K2NaBP2 [C2/m]
functional: r2SCAN + SOC
undoped Seebeck coefficient at 900 K in the density-of-states scattering model: 46 μV/K